Computed values

At the rev-vdW-DF2//r²SCAN+rVV10 level, the reaction GaCl2* + H* → GaCl* + HCl(g) (elimination from an adsorbed fragment; the group's Cl leaves with the other site's H) at two bonded surface atoms (Ga-H and N-GaCl2) on otherwise clean GaN(10-10) surface (1.32 nm² cell) (remark: not checked against measurements; the surface rearranged as it relaxed) shows a reaction energy (to the separated products) of 1.25 eV.
At the r²SCAN+rVV10 level, a surface In atom (bonded to 5 O; 3.8 Å below the adsorbate-free surface's top heavy atom) beside the adsorbed product of the step O-H* + O-AlCl2* → (O)2AlCl* + HCl (earlier: AlCl3 monomer binds at O-H and loses Cl as HCl) on amorphous InGaZnO4 surface at a coverage of 6.9 OH per nm² (coverage 0.86 per nm²) (remark: one small patch, and a learned potential made the glass; the surface is metastable, as it has a lower form; the product may have lower forms) shows a shortest bond length In-O of 2.08 Å and a longest bond length In-O of 2.28 Å.
According to r²SCAN+rVV10, a ferroelectric o-phase (Pca21) Hf0.5Zr0.5O2 (001) layer between two grounded Ti-terminated TiN (111) contacts (8 cation planes thick, ordered alloy, rock-salt TiN strained to fit the film, abrupt single-domain model, polarization counted from cubic fluorite, with 1/2 H added for each outermost cation at its top interface, polarized toward the top interface, at the interface that the polarization points toward) (remark: not checked against measurements) has an areal density of contacts from the film's H to the electrode's Ti of 7.6 per nm², a shortest length of contacts from the film's H to the electrode's Ti of 1.77 Å, a mean length of contacts from the film's H to the electrode's Ti of 1.96 Å, an areal density of contacts from the film's O to the electrode's Ti of 11.4 per nm², a shortest length of contacts from the film's O to the electrode's Ti of 2.01 Å and a mean length of contacts from the film's O to the electrode's Ti of 2.13 Å.
According to HSE06, wurtzite GaN co-doped with Sr (25% of cation sites) and Si (25% of cation sites) (stress-free, one quasi-random Ga24Sr12Si12N48 cell) (remark: not checked against measurements) has a longitudinal sound speed along c at open circuit of 6.54 km/s.
At the HSE06 level, an iron-on-gallium substitution paired with a germanium-on-gallium substitution (Fe_Ga–Ge_Ga) in β-gallium sesquioxide (charge +1, spin 5/2, on the Ga site with 4 O at a mean 1.84 Å and the Ga site with 6 O at a mean 2.00 Å, about C1 symmetry, nucleus: Ga with 4 O at 1.83 to 1.86 Å, 3.28 Å from the atom with the most spin) (remark: the isotropic part lacks core polarization) shows an isotropic ⁶⁹Ga hyperfine coupling a of 5.15 MHz and an axial ⁶⁹Ga hyperfine coupling b (A∥ = a + 2b) of 0.81 MHz.
According to HSE06, a chlorine-on-carbon substitution paired with a vanadium-on-silicon substitution in 4H-carborundum (4H polytype, charge 0, spin 1, on the quasi-cubic site of C and the quasi-cubic site of Si, about Cs symmetry, nucleus: Si with 4 C at 1.84 to 1.90 Å, 3.17 Å from the atom with the most spin, mean of 2 alike) has a net spin on the atom (in its Voronoi cell) of 0.005 electrons, a net s spin on the atom (in its PAW sphere) of 0.001 electrons and a net p spin on the atom (in its PAW sphere) of 0.002 electrons.
At the DD-PBE0 level, substitutional F on the O site in amorphous In-Ga-O (In:Ga = 1:5) (at an O site originally bonded to Ga at 1.87 Å, Ga at 1.91 Å, Ga at 1.92 Å) (remark: a learned potential made the glass; not checked against measurements; one site in one model; includes a lasting rearrangement of the glass) shows a Fermi level, counted upwards from the conduction band minimum, at which the ion takes two electrons and parts into a neutral O vacancy and a distant ion (charge +1) of -0.18 eV.
According to PBEsol, elemental silicon (Si) (P6_3/mmc) (hexagonal-diamond structure, in shear on (10-10) along [-12-10], other stresses relaxed) (remark: the same calculation in r2SCAN missed its lab check) has an ideal shear strength (first peak of the true stress) of 8.34 GPa.
According to HSE06 ΔSCF on r²SCAN+rVV10 geometries, a B atom (in BBr2; bonded to 2 Br, and to O of the surface) of the adsorbed product of the step O-H* + BBr3 → O-BBr2* + HBr on α-cristobalite SiO2(101) with 4.9 single silanols per nm² (coverage 0.61 per nm²) (remark: its lab check passed, but had no case like this; the product may have lower forms) has a core-level B 1s binding energy (from the vacuum level of the adsorbate-free surface, calibrated to one measured line) of 198.83 eV.
According to PBEsol on HSE06 geometries, a ruthenium-on-titanium substitution (Ru_Ti) in rutile (titanium(IV) oxide) (charge 0, spin 1, about D2h symmetry, nucleus: O with 2 Ti at 1.91 to 1.97 Å and 1 Ru at 2.00 Å, 2.0 Å from the atom with the most spin, mean of 4 alike) has an isotropic ¹⁷O hyperfine coupling a of -0.81 MHz, an axial ¹⁷O hyperfine coupling b (A∥ = a + 2b) of -4.98 MHz, a quadrupole coupling eQVzz/h of ¹⁷O of -3.50 MHz and a net spin on the atom (in its Voronoi cell) of 0.061 electrons.
At the r²SCAN+rVV10 on rev-vdW-DF2 geometries level, an ordered monolayer of the alcohol C8H18O (R-OH → RO* + ½ H2, R = octyl) on bare Ta(110) (remark: not checked against measurements; a small difference, which magnifies errors) shows a reaction energy per added molecule (on going from 3.72 to 4.35 per nm², negative if favourable) of -2.8 eV and a reaction energy per added molecule (on going from 4.35 to 5.21 per nm², negative if favourable) of -2.2 eV.
At the r²SCAN+rVV10//rev-vdW-DF2 level, the reaction AlH3(N(CH3)3)* → AlH3* + N(CH3)3* on Ru(0001) precovered with 1.3 hfac per nm² (1.59 nm² cell, hfac: hexafluoroacetylacetonate) (remark: the same calculation in rev-vdW-DF2 missed its lab check on clean surfaces' barriers; the clean surface's value is doubtful; the clean surface's cell may differ in width) shows an energy of the transition state less that on the clean surface, both relative to the gas of 0.04 eV.
At the r2SCAN level, an O atom (bonded to 2 In and 2 Zn; 3.71 Å from the defect) at two interstitial H from a split H2 (charge 0; as one H on metal and a hydroxyl; the metals nearest to either H are In at 1.7 Å, Zn at 2.5 Å, Ga at 2.6 Å, In at 2.6 Å and Ga at 3.0 Å) in In-Ga-Zn oxide (amorphous, 2:1:1 metal atomic ratio) (remark: such values missed their lab check; a learned potential made the glass; the structure isn't a minimum in HSE06; the sign means little, as η is near 1) shows a quadrupole coupling C_Q of ¹⁷O of 3.50 MHz and a field-gradient asymmetry η of 1.
According to DD-PBE0 on HSE06 geometries, a strontium-on-hafnium substitution paired with the hydrogen interstitial (Sr_Hf–H_i) in m-hafnium(IV) oxide (charge 0, spin 1/2, about C1 symmetry, nucleus: O with 1 O at 2.08 Å and 4 Hf at 2.18 to 2.44 Å, 2.08 Å from the atom with the most spin) (remark: this charge is never the stable one) has an isotropic ¹⁷O hyperfine coupling a of -78.8 MHz, an axial ¹⁷O hyperfine coupling b (A∥ = a + 2b) of -66.9 MHz, a quadrupole coupling eQVzz/h of ¹⁷O of -6.32 MHz and a net spin on the atom (in its Voronoi cell) of 0.409 electrons.
At the r²SCAN on r²SCAN+rVV10 geometries level, the reaction Si-N + H2S → Si-SH + H-N of one molecule with one Si-N bond in Si2N2O in non-crystalline form (at one 1.87 Å bond picked for a low transition state and for a low product, with the attacked Si bonded to 1 O and 3 N, and the leaving N to 3 Si at angles of 89° and 153° to the bond) (remark: the same calculation in r2SCAN+rVV10 missed its lab check on reaction energies; a learned potential made the glass) shows a reaction energy (from the free gas and the empty glass, negative if favourable) of -0.36 eV.
According to r²SCAN on HSE06 geometries, a silver-on-silicon substitution (Ag_Si) in beta-trisilicon tetranitride (charge -1, spin 1, about Cs symmetry, nucleus: Si with 4 N at 1.69 to 1.74 Å, 3.19 Å from the atom with the most spin, mean of 2 alike) has a net spin on the atom (in its Voronoi cell) of 0.008 electrons.